We ran sX-LDA on PbGeTe4 (I422, No. 97) (remark: doubtful: it includes the strain energy of another functional's geometry) and found that its mixing energy relative to PbTe2 and GeTe2 in the I4/mcm structure is 33.05 meV/atom. We ran DFT (PBEsol) on PbGe3Te8 (P422, No. 89) (remark: doubtful: the cell and its end members may not have kept one structure) and found that its mixing energy relative to PbTe2 and GeTe2 in the I4/mcm structure is 8.637 meV/atom.